We ran LAK ΔSCF on r²SCAN geometries on a hydroxyl's O at interstitial H (charge +1) in amorphous phase of In-Ga-Zn-O with 1:1:4 cation stoichiometry (remark: a learned potential made the glass; without the cell's charged background, about 0.2 eV higher per unit of positive charge; most sites include a lasting rearrangement of the glass) and found that its core-level O 1s binding-energy shift (relative to its element's mean in the defect-free film, mean over 23 sites) is 1.55 eV, its core-level O 1s binding-energy shift (relative to its element's mean in the defect-free film, lowest of 23 sites) is 0.39 eV, its core-level O 1s binding-energy shift (relative to its element's mean in the defect-free film, highest of 23 sites) is 2.27 eV, its core-level O 1s binding-energy shift (relative to its element's mean in the defect-free film, mean over the 4 sites where it's bonded to 1 Ga and 2 Zn) is 1.81 eV, its core-level O 1s binding-energy shift (relative to its element's mean in the defect-free film, mean over the 6 sites where it's bonded to 1 In and 2 Zn) is 1.49 eV and its core-level O 1s binding-energy shift (relative to its element's mean in the defect-free film, mean over the 5 sites where it's bonded to 3 Zn) is 1.43 eV.
When La$_{Hf}$-V$_{O}$ in baddeleyite-type HfO$_{2}$ (charge -1, on the O site with 3 Hf at 2.04 to 2.14 Å, atom: O with 2 Hf at 1.98 to 2.08 Å and 1 La at 2.24 Å, 2.2 Å from the defect) is calculated with HSE06 ΔSCF on r²SCAN geometries (remark: such values missed their lab check), the core-level O 1s binding-energy shift (relative to the same site in the perfect crystal) is -0.63 eV and the core-level O 1s binding-energy shift (relative to the mean over O's sites in the perfect crystal) is -0.89 eV.